Simulation summary

[PBEsol] cubic PbSe₂ (lead diselenide) [Pa3̄], +1.2% biaxial strain parallel to (111): energy relative to the unstrained cell = 0.663 meV/atom, mean in-plane stress, positive in tension = 0.294 GPa